Simulation summary

gas-phase reaction SiCl3N(C(CH3)(NCH3))(CH3) → CH3NC(CH3)NCH2 + SiHCl3 by rev-vdW-DF2//PBE0-D3(BJ) (remark: not checked against measurements) → molar reaction enthalpy at 298 K 200.4 kJ mol⁻¹
bcc Mo(110) / D019 Al3Y(0001) junction, listed bottom to top, common cell with 20:4 surface unit cells, peak strain 2.4%, successive crystals' close-packed directions rotated 24° by DFT (PBEsol) (remark: the same calculation in r2SCAN missed its lab check; an idealized interface) → W$_{adh}$, Al$_{3}$Y on Mo 3.42 J/m2
clean tungsten (110) surface, reaction MoCp2H2 → C10H11Mo* + H* (by C-H scission; MoCp2H2 = bis(cyclopentadienyl)dihydridomolybdenum) at a full inhibitor layer of butanethiol (bound by BuSH → C4H9* + S* + ½ H2; 2.7 per nm²), cell footprint 1.48 nm², gas pressure set to 10 Pa by transition-state theory on r2SCAN+rVV10 (remark: not checked against measurements; from a constrained structure, not a true saddle; the inhibitors move aside, over an unknown barrier; the top may be a constrained point on the way into the layer; with estimated vibrations) → log10 A (s⁻¹), reaction from the adsorbed state, 250 °C 12.1, log10(k/s⁻¹) from the adsorbed state at 250 °C 1.0
amorphous indium-gallium oxide (3:1 In:Ga), In atom (bonded to 6 O; 3.01 Å from the defect) at interstitial H (charge -1; as a hydroxyl; nearest metals Ga at 2.4 Å, Ga at 2.5 Å, In at 2.7 Å, Ga at 2.8 Å and In at 3.0 Å) by DFT (r2SCAN) (remark: not checked against measurements; a learned potential made the glass; it may ionize in a larger cell; metals trap two of the electrons, and in HSE06 such forms are almost never as stable as charge +1; includes a lasting rearrangement of the glass; without the cell's charged background, about 0.2 eV higher per unit of positive charge; with the core hole its sign may differ) → initial-state In 1s core-level shift (CLS) from the mean In binding energy in the defect-free film -0.21 eV, change in the atom's initial-state In 1s binding energy on introducing the defect -0.11 eV